DFT results

Y3CuAl3Ge2 (P-62m) by PET-OMAD-S (machine-learned potential) => lowest zone-center optical phonon frequency (negative if imaginary) 106.7 cm⁻¹
Al2MnWO8 (#65) by PBEsol => lowest zone-center optical phonon frequency (negative if imaginary) 92.94 cm⁻¹
ordered Mg0.5Zn0.5Se0.75Te0.25 (#8) by PBEsol => lowest zone-center optical phonon frequency (negative if imaginary) 45.36 cm⁻¹
AgHg2InS4 (Cm) by PET-MAD-S 1.6+D3(BJ) (machine-learned potential) => lowest zone-center optical phonon frequency (negative if imaginary) 11.26 cm⁻¹
La3Cu (#44) by PBEsol => lowest zone-center optical phonon frequency (negative if imaginary) 47.44 cm⁻¹
IrCo4 (#139) by PET-OMat-S (machine-learned potential) => lowest zone-center optical phonon frequency (negative if imaginary) 104.4 cm⁻¹
Ag8Al3 (#12) by MACE-MPA-0 (machine-learned potential) => lowest zone-center optical phonon frequency (negative if imaginary) 42.33 cm⁻¹
Au2Ag7Ga2 (#12) by PBEsol => lowest zone-center optical phonon frequency (negative if imaginary) 31.84 cm⁻¹